TPSS predicts that tetragonal intermetallic AuCu6Zn (No. 123) has a mean density of states in a window of roughly ±0.2 eV centred on E_F of 0.262 states/eV per atom. HISS gives Ni2Co3Pd (P-6m2) (-1% biaxial strain in the (11-20) plane) (remark: doubtful: the cell isn't fully relaxed) a volume per atom of 13.1 Å³ per atom.